DFT results

According to r²SCAN+rVV10, SnZnCu₂Te₃Se (Cm) (anion: Se) has a hydrolysis energy (forming H₂Se) of 0.48 eV per H₂O.